First-principles data

Calculations on Sc2Cu2Zn3 (space group C2/m) with DFT (r2SCAN) yield a mean Bader basin volume (Sc) of 11.8 Å³, a mean Bader basin volume (Cu) of 17.9 Å³ and a mean Bader basin volume (Zn) of 16.9 Å³. Calculations on C12H13N3O3 (space group P-1) with r²SCAN+rVV10 yield a mean Bader basin volume (C) of 9.7 Å³, a mean Bader basin volume (H) of 4.5 Å³, a mean Bader basin volume (O) of 18.5 Å³ and a mean Bader basin volume (N) of 12.8 Å³. With DFT (r2SCAN), we obtain for the calcium tin oxide Ca3Sn2O7 (space group Cmc21) a mean Bader basin volume (Ca) of 12.0 Å³, a mean Bader basin volume (Sn) of 9.8 Å³ and a mean Bader basin volume (O) of 14.4 Å³. With r²SCAN+rVV10, we obtain for the rubidium cerium indium selenide Rb3Ce2InSe6 (space group C2/m) a mean Bader basin volume (Rb) of 28.7 Å³, a mean Bader basin volume (Ce) of 21.5 Å³, a mean Bader basin volume (In) of 17.8 Å³ and a mean Bader basin volume (Se) of 38.5 Å³. With DFT (r2SCAN), we obtain for Sc4Ir2Si (space group R-3m) a mean Bader basin volume (Sc) of 11.2 Å³, a mean Bader basin volume (Ir) of 32.6 Å³ and a mean Bader basin volume (Si) of 21.4 Å³. With r²SCAN+rVV10, we obtain for the manganese tantalum telluride MnTaTe4 (space group C2/m) a mean Bader basin volume (Mn) of 12.6 Å³, a mean Bader basin volume (Ta) of 15.7 Å³ and a mean Bader basin volume (Te) of 34.6 Å³. With DFT (r2SCAN), we obtain for intermetallic CaLa2CoSn (space group P4/mmm) a mean Bader basin volume (Ca) of 15.5 Å³, a mean Bader basin volume (La) of 26.4 Å³, a mean Bader basin volume (Co) of 22.1 Å³ and a mean Bader basin volume (Sn) of 53.3 Å³. With DFT (r2SCAN), we obtain for CmSb3O9 (space group Cmcm) a mean Bader basin volume (Cm) of 19.4 Å³, a mean Bader basin volume (Sb) of 8.9 Å³ and a mean Bader basin volume (O) of 13.7 Å³. Calculations on intermetallic Ba3Sr4Ag2 (space group C2/m) with DFT (r2SCAN) yield a mean Bader basin volume (Ba) of 58.7 Å³, a mean Bader basin volume (Sr) of 46.4 Å³ and a mean Bader basin volume (Ag) of 45.8 Å³. With DFT (r2SCAN), we obtain for NaLiRuF6 (space group C2/c) a mean Bader basin volume (Na) of 8.3 Å³, a mean Bader basin volume (Li) of 2.9 Å³, a mean Bader basin volume (Ru) of 10.6 Å³ and a mean Bader basin volume (F) of 15.2 Å³. Calculations on Pt2FeAl (space group Pmmn) with DFT (r2SCAN) yield a mean Bader basin volume (Pt) of 20.9 Å³, a mean Bader basin volume (Fe) of 10.0 Å³ and a mean Bader basin volume (Al) of 5.2 Å³. Calculations on Ti2Nb2Rh (space group I4/mmm) with DFT (r2SCAN) yield a mean Bader basin volume (Ti) of 11.0 Å³, a mean Bader basin volume (Nb) of 18.9 Å³ and a mean Bader basin volume (Rh) of 21.8 Å³. With r²SCAN+rVV10, we obtain for the potassium aluminum antimonide K6AlSb3 (space group P21/m) a mean Bader basin volume (K) of 24.7 Å³, a mean Bader basin volume (Al) of 16.0 Å³ and a mean Bader basin volume (Sb) of 65.3 Å³. With r²SCAN+rVV10, we obtain for SnOHBr (space group C2/m) a mean Bader basin volume (Sn) of 22.0 Å³, a mean Bader basin volume (O) of 14.1 Å³, a mean Bader basin volume (H) of 2.6 Å³ and a mean Bader basin volume (Br) of 34.8 Å³. Calculations on intermetallic Ta2NiRh5 (space group Pbam) with DFT (r2SCAN) yield a mean Bader basin volume (Ta) of 12.2 Å³, a mean Bader basin volume (Ni) of 11.5 Å³ and a mean Bader basin volume (Rh) of 15.3 Å³. Calculations on ordered NiGe0.5Si0.5 (space group Pmn21) with DFT (r2SCAN) yield a mean Bader basin volume (Ni) of 11.9 Å³, a mean Bader basin volume (Ge) of 14.3 Å³ and a mean Bader basin volume (Si) of 12.2 Å³. With DFT (r2SCAN), we obtain for intermetallic Sc4Ir2Ga (space group R-3m) a mean Bader basin volume (Sc) of 11.4 Å³, a mean Bader basin volume (Ir) of 33.8 Å³ and a mean Bader basin volume (Ga) of 20.2 Å³. With DFT (r2SCAN), we obtain for Y2Ag2GeSi (space group P-6m2) a mean Bader basin volume (Y) of 16.0 Å³, a mean Bader basin volume (Ag) of 22.3 Å³, a mean Bader basin volume (Ge) of 24.9 Å³ and a mean Bader basin volume (Si) of 24.4 Å³. Calculations on PbFCl-type bismuthyl bromide with r²SCAN+rVV10 yield a mean Bader basin volume (Bi) of 18.7 Å³, a mean Bader basin volume (O) of 12.1 Å³ and a mean Bader basin volume (Br) of 31.9 Å³. With DFT (r2SCAN), we obtain for the yttrium nickel gallium silicide Y2Ni4Ga3Si (space group P-4m2) a mean Bader basin volume (Y) of 15.0 Å³, a mean Bader basin volume (Ni) of 15.7 Å³, a mean Bader basin volume (Ga) of 15.9 Å³ and a mean Bader basin volume (Si) of 16.0 Å³. With r²SCAN+U, we obtain for the thallium manganese vanadium fluoride TlMnVF6 (space group C2) a mean Bader basin volume (Tl) of 32.1 Å³, a mean Bader basin volume (Mn) of 10.4 Å³, a mean Bader basin volume (V) of 7.9 Å³ and a mean Bader basin volume (F) of 16.2 Å³. Calculations on Ti8FeCo2 (space group C2/m) with DFT (r2SCAN) yield a mean Bader basin volume (Ti) of 12.4 Å³, a mean Bader basin volume (Fe) of 24.2 Å³ and a mean Bader basin volume (Co) of 20.9 Å³. Calculations on the cesium zinc antimonide Cs4ZnSb2 (space group R-3m) with r²SCAN+rVV10 yield a mean Bader basin volume (Cs) of 45.4 Å³, a mean Bader basin volume (Zn) of 28.1 Å³ and a mean Bader basin volume (Sb) of 64.7 Å³. Calculations on V2CuBaNa2O8 (space group C2/c) with r²SCAN+U yield a mean Bader basin volume (Na) of 8.4 Å³, a mean Bader basin volume (Ba) of 23.1 Å³, a mean Bader basin volume (Cu) of 9.7 Å³, a mean Bader basin volume (V) of 7.4 Å³ and a mean Bader basin volume (O) of 15.3 Å³. Calculations on intermetallic Au5Al3 (space group P4/mmm) with DFT (r2SCAN) yield a mean Bader basin volume (Au) of 21.9 Å³ and a mean Bader basin volume (Al) of 7.2 Å³. Calculations on ordered Ba0.625Sr0.125Ca0.25 (space group Pmc21) with DFT (r2SCAN) yield a mean Bader basin volume (Ba) of 55.5 Å³, a mean Bader basin volume (Sr) of 58.0 Å³ and a mean Bader basin volume (Ca) of 66.9 Å³. Calculations on the hafnium palladium antimonide Hf3Pd3Sb4 (space group I-43d) with DFT (r2SCAN) yield a mean Bader basin volume (Hf) of 15.3 Å³, a mean Bader basin volume (Pd) of 20.2 Å³ and a mean Bader basin volume (Sb) of 24.9 Å³. Calculations on the cesium actinium neptunium selenide Cs3Ac2NpSe6 (space group C2/m) with r²SCAN+rVV10 yield a mean Bader basin volume (Cs) of 39.7 Å³, a mean Bader basin volume (Ac) of 26.3 Å³, a mean Bader basin volume (Np) of 23.0 Å³ and a mean Bader basin volume (Se) of 41.2 Å³. With r²SCAN+rVV10, we obtain for AgSe6I2 (space group P-1) a mean Bader basin volume (Ag) of 19.2 Å³, a mean Bader basin volume (Se) of 26.7 Å³ and a mean Bader basin volume (I) of 39.9 Å³. Calculations on SbSe2 (space group C2/m) with r²SCAN+rVV10 yield a mean Bader basin volume (Sb) of 24.1 Å³ and a mean Bader basin volume (Se) of 30.5 Å³. Calculations on Ag2NiPdO4 (space group P2/m) with r²SCAN+U yield a mean Bader basin volume (Ag) of 18.5 Å³, a mean Bader basin volume (Ni) of 8.7 Å³, a mean Bader basin volume (Pd) of 11.0 Å³ and a mean Bader basin volume (O) of 10.8 Å³. With r²SCAN+U, we obtain for the barium strontium uranium oxide Ba4SrU3O12 (space group C2) a mean Bader basin volume (Ba) of 24.8 Å³, a mean Bader basin volume (Sr) of 15.8 Å³, a mean Bader basin volume (U) of 15.8 Å³ and a mean Bader basin volume (O) of 15.5 Å³.